Calculated properties

gaseous Sc(SiH3)Cl2, name: dichloro(silyl)scandium by ωB97X-D3(BJ) -> ZPE 0.712 eV, lowest harmonic wavenumber ν̃_min 49 1/cm, ω_max (harmonic) 2208 1/cm
free-standing ZrO2 slab (parent phase: polar orthorhombic Pca21, orientation: (101), cation layers: 8), polar axis c, with 1 × (NH2⁻ added on the positive face and H⁺ added on the negative face) per 37 Å² cell by r2SCAN+rVV10 (remark: not checked against measurements) -> E_surf (mean of both faces, relative to the crystal and free NH3 at 0 K) 1.55 J/m2, excess energy over the bulk monoclinic (P21/c) polymorph and free NH3 molecules at 0 K 483.7 meV per cation, E_rel of the parent crystal (reference: bulk monoclinic P21/c) 34.8 meV per cation, ΔE per surface charge pair added by NH3 uptake, vs. the bare slab (negative if favorable) -2.736 eV
near-interface C dangling bond with three Si back-bonds at SiO2 on both polar faces of 4H-SiC, in model 2, 1.0 Å into the 4H-SiC from interface 2, the C face, (000-1), of 4H-SiC against SiO2 by TASK (remark: one site in one model; the same calculation in HSE06 failed its lab check) -> thermodynamic transition level ε(0/-1) relative to the 4H-SiC valence band maximum 1.22 eV
polar orthorhombic (Pca21) ZrO2 with Y on 6.25% of the cation sites, Ti on 3.12% of the cation sites and compensating vacancies on 1.56% of the O sites, stress-free, one quasi-random Zr29Y2TiO63 cell by PBEsol (remark: not checked against measurements) -> cell length a 5.251 Å, unit-cell parameter b 5.070 Å, c lattice parameter 5.094 Å
dissociative electron attachment to gas-phase SbO2 yielding SbO⁻ + O by CCSD(T)//ωB97X-D3(BJ) (remark: not checked against measurements) -> 0 K thermochemical threshold energy 1.52 eV
GaP in F-43m, no. 216, (110) antiphase boundary, after sliding sideways from the ideal structure, with 2×10²⁰ free holes per cm³ by HSE06 on r2SCAN geometries (remark: not checked against measurements; the cell has little or no gap) -> fault energy per unit area 554 mJ/m²
gas-phase reaction Ta(NtBu)(NMe2)3 + H2 → Ta(NtBu)H(NMe2)2 + HNMe2 by transition-state theory on CCSD(T)//PBE0-D3(BJ) (remark: not checked against measurements) -> decadic logarithm of the rate per molecule (s⁻¹) at T = 200 °C with 100 Pa of the co-reactant -7.8, decadic logarithm of the rate per molecule (s⁻¹) at T = 300 °C with 100 Pa of the co-reactant -5.7, decadic logarithm of the rate per molecule (s⁻¹) at T = 400 °C with 100 Pa of the co-reactant -4.3
reaction Ti(N(CH3)2)Cp(NH)* → Ti(HN(CH3)2)CpN* on N/Ti-terminated TiN(100) by r2SCAN+rVV10//rev-vdW-DF2 (remark: this method puts whole depositions too far uphill) -> energy change of the surface reaction, each species adsorbed on its own 1.71 eV
gas-phase dissociation TaCl4(NEtMe) → TaCl4 + NEtMe by ωB97M-V//ωB97X-D3(BJ) (remark: not checked against measurements) -> D_0 3.17 eV
gas-phase ion-pair dissociation e⁻ + HfF4(CO) → HfF3(CO)⁺ + F⁻ + e⁻ by PBE0-D3(BJ)//ωB97X-D3(BJ) (remark: not checked against measurements) -> 0 K thermochemical threshold energy 10.42 eV
amorphous InGaZnO_x (In/Ga/Zn molar ratio 5/1/6), Zn atom (bonded to 4 O; 2.55 Å from the defect) at interstitial H (charge +1; as a hydroxyl; nearest metals Zn at 2.4 Å, Zn at 2.6 Å, In at 2.7 Å, In at 2.9 Å and Zn at 3.0 Å) by HSE06 on r2SCAN geometries (remark: such values missed their lab check; a learned potential made the glass) -> ⁶⁷Zn quadrupole coupling C_Q (eQV_zz/h) -25.7 MHz
aqueous reaction with reactants HF and SiHCl(SiH3)2 and products HCl and SiHF(SiH3)2, undissociated molecules at 1 mol/L in pure water, no explicit solvent by DLPNO-CCSD(T)/CBS//B3LYP-D4 plus ωB97M-V/SMD solvation (remark: checked against only a few measurements; the continuum hydrates HF too weakly) -> free energy of reaction ΔG_r (T = 25 °C) -13.3 kJ/mol
a free-standing (101) film of 6 cation layers cut from rutile (P42/mnm) SnO2, at -2% biaxial strain, bare by r2SCAN+rVV10 (remark: not checked against measurements) -> effective coordination number (ECN) in cation layer 1 from the surface, top and bottom averaged 4.9, effective coordination number (ECN) in cation layer 2 from the surface, top and bottom averaged 5.9, effective coordination number (ECN) in cation layer 3 from the surface, top and bottom averaged 6.0
pristine MgO(100), surface O atom (bonded to 4 Mg, and to Si of the adsorbate; 0.3 Å above the adsorbate-free surface's top heavy atom) beside reacted trisilylamine (rearranged), coverage 0.71 per nm² by HSE06 ΔSCF on r2SCAN+rVV10 geometries (remark: its lab check passed, but had no case like this; other products may be lower) -> O 1s core-level binding energy (CLBE, from the surface's pre-adsorption vacuum level, aligned to one measured peak) 535.60 eV, O 1s binding energy shift relative to the substrate peak 1.90 eV
lone sodium atom on a free-standing one-layer 1H-NbS2 membrane with one vacant S column (two S atoms missing) by r2SCAN+rVV10 on rev-vdW-DF2 geometries (remark: not checked against measurements; a trap on the path costs more to leave; noisy, as this method makes the sheet falsely magnetic) -> penetration barrier through the sheet from the landing site 3.07 eV
aqueous etch step in which acetic acid breaks the Si-O bond of the SiO2 model cluster Si(OH)2F-OSi(OH)3, 3 further explicit waters, etchant at 1 mol/L, associative path by ωB97M-V/SMD//B3LYP-D4 (remark: this method missed its lab check) -> ΔG of the reactant complex vs. separated reactants (25 °C) 6.4 kJ/mol, ΔG‡(TS1) vs. separated reactants (Si–O formation, 25 °C) 33.7 kJ/mol, relative free energy ΔG of the adduct IM1 at 25 °C (separated reactants taken as zero) 31.8 kJ/mol, ΔG(separated reactants → TS2) at 25 °C (H transfer) 68.6 kJ/mol, G_rel of intermediate 2 (adduct, 25 °C, reference: reactants at infinite separation) 66.5 kJ/mol, relative Gibbs energy of TS3 (Si-O scission, 25 °C, separated reactants = 0) 70.9 kJ/mol
glassy In2O3, In atom (with a share of the trapped electrons; neighbours O at 2.01, 2.15 and 2.17 Å; nearest metal In at 2.73 Å; 5.79 Å from the defect) at interstitial H (charge -1; as a hydroxyl; nearest metals In at 2.6 Å, In at 2.7 Å, In at 2.8 Å, In at 2.9 Å and In at 3.0 Å) by HSE06 ΔSCF on r2SCAN geometries (remark: not checked against measurements; a learned potential made the glass; metals trap two of the electrons, and in HSE06 such forms are almost never as stable as charge +1; includes a lasting rearrangement of the glass; without the cell's charged background, about 0.2 eV higher per unit of positive charge) -> In 3d core-level binding energy shift relative to the In average in the defect-free film 0.07 eV
Cl substituting for Ni at the coincidence interface of NiAl(110) with Ru(0001), substituting for Ni 0.6 Å from the interface plane, one solute atom per 0.93 nm², matched at 8:15 surface cells, rotated by 30°, Ru strained by -0.2% and -2.2% by r²SCAN (remark: not checked against measurements; an idealized interface, with no sites tried inside the Ru) -> solute binding energy relative to a substitutional site in bulk NiAl, negative if bound -1.08 eV
bare Mo(110), Co atom (bonded to 7 C, and to 4 Mo of the surface) of intact adsorbed CoCp2, coverage 0.89 per nm² by PBEsol ΔSCF on r2SCAN+rVV10 geometries (remark: not checked against measurements; partly dissociated, with a bond stretched by over 18%; less sure for a transition metal in a compound) -> core-level Co 2p3/2 binding-energy shift (relative to Co bonded to 7 C in gaseous CoCp(CO)2, after adding the adsorbate-free surface's work function) -3.11 eV
second transition state in the aqueous cleavage of the Si-Br bond of Si(SiH3)3-Br (a cluster model of silicon after a halogen's etch) by water (helped by H3PO4), 3 further explicit waters, etchant at 1 mol/L, associative path; at this point: Si-Br breaks and 2 H transfers by ωB97M-V/SMD//B3LYP-D4 -> Si(central)–Br(leaving) Wiberg index 0.17, central Si atomic charge (IAO) 0.37 e, net atomic charge of the leaving Br from IAO population analysis -0.69 e
gas-phase reaction Cu(acnac)2 → Cu(acnac) + acnac, acnac: 4-methylamino-3-penten-2-onato by a collision-limit estimate on r2SCAN-D4//PBE0-D3(BJ) (remark: not checked against measurements) -> maximum possible log10 k∞ at 200 °C, k∞ in s⁻¹ -12.2, maximum possible log10 k∞ at 300 °C, k∞ in s⁻¹ -6.4, maximum possible log10 k∞ at 400 °C, k∞ in s⁻¹ -2.4
amorphous TiO2 film surface with an areal OH density of 4.1/nm², reaction MoCp2H2 → MoH(C5H5)2* + H* (MoCp2H2 = bis(cyclopentadienyl)dihydridomolybdenum), 1.46 nm² cell by r2SCAN+rVV10 (remark: not checked against measurements; one patch of a glass that a learned potential made) -> energy of the adsorbed products relative to the separated reactants 0.13 eV
clean GaN(10-10), reaction GaCl(g) → GaCl* (adsorption of a growth species), 1.32 nm² cell by rev-vdW-DF2//r2SCAN+rVV10 (remark: not checked against measurements) -> E_ads (negative for exothermic adsorption) -1.80 eV
the gas-phase reaction EtCpH → cyclo[C(CH2)CH2CHCHCH] + CH3, EtCpH: 1-ethylcyclopentadiene by rev-vdW-DF2//PBE0-D3(BJ) -> ΔH_r(T = 298 K) 275.8 kJ/mol
bare Ru(0001), Ru atom (bonded to 8 C, and to 3 Ru of the surface) of intact adsorbed RuCp2, coverage 0.99 per nm² by PBEsol ΔSCF on r2SCAN+rVV10 geometries (remark: not checked against measurements; partly dissociated, with a bond stretched by over 18%; at best metastable, as a reacted form is lower; less sure for a transition metal in a compound) -> core-level Ru 3d5/2 binding-energy shift (relative to Ru bonded to 10 C in gaseous RuCp2, after adding the adsorbate-free surface's work function) -0.61 eV
fluorite CaF2, magnesium interstitial by r²SCAN -> Bader charge of the Mg atom in charge state +2 1.79 e
amorphous Al2O3 with 7.2 OH per nm², Si atom (bonded to H and 3 N) of intact adsorbed SiH(NMe2)3, coverage 0.90 per nm² by r2SCAN+rVV10 (remark: one small patch, and a learned potential made the glass; the surface is metastable, as it has a lower form) -> d(Si–H) 1.46 Å, length of the shortest silicon–nitrogen bond 1.72 Å, largest bond length d(Si–N) 1.82 Å, vertical offset Δz from the highest non-H atom of the pre-adsorption surface 0.6 Å
gaseous HfFCl2, name: dichlorofluorohafnium by binary-encounter-Bethe (BEB) theory on Hartree-Fock orbitals with an ωB97M-V threshold (remark: not checked against measurements; Hartree-Fock's electronic state may differ from DFT's) -> total electron-impact ionization cross section Q_ion(10 eV) 0.232 Å², total electron-impact ionization cross section Q_ion(12 eV) 0.466 Å², total electron-impact ionization cross section Q_ion(15 eV) 1.42 Å², total electron-impact ionization cross section Q_ion(20 eV) 3.93 Å², total electron-impact ionization cross section Q_ion(30 eV) 7.30 Å², total electron-impact ionization cross section Q_ion(50 eV) 10.0 Å²
HF adsorbed on Ge(111), with one Cl on each top Ge atom, coverage 0.80 per nm², intact by rev-vdW-DF2//r2SCAN+rVV10 (remark: not checked against measurements) -> electronic adsorption energy ΔE_ads, exothermic negative -0.13 eV
6-atom copper nucleus on the clean RuO2(110) surface, lowest heaped or upright form by PBEsol (remark: the slab's magnetism may be an artefact) -> shortest intracluster Cu–Cu distance 2.32 Å, nearest-neighbour distance to surface O 1.86 Å, total Bader charge of the cluster 1.50 e, total Hirshfeld spin moment of the cluster 0.0 Bohr magnetons, adhesion energy relative to the free cluster frozen in its supported geometry (positive = bound) 7.88 eV
amorphous In-Ga-Zn oxide (In:Ga:Zn = 5:1:3), O atom (bonded to 2 In and 2 Zn; 3.50 Å from the defect) at an O vacancy (charge 0; the missing O was bonded to 2 In, 1 Ga and 1 Zn; nearest metals Ga at 1.7 Å, Zn at 1.7 Å, In at 2.5 Å, In at 3.0 Å and Ga at 3.5 Å) by HSE06 on r2SCAN geometries (remark: such values missed their lab check; a learned potential made the glass) -> ¹⁷O quadrupolar coupling constant C_Q -0.96 MHz
a 2-atom W cluster on a free monolayer of MoS2, with one top S in 16 missing, lowest form found, unreacted with the surface by PBEsol (remark: the same calculation in r2SCAN+rVV10 missed its lab check; rests on an intact structure that is metastable against reacting with the surface; the flat form isn't level) -> E_f/atom, referenced to the bulk metal 3.32 eV, cohesive energy per atom of the adsorbed cluster, including its bonding to the surface, vs. free atoms (positive = bound) 5.82 eV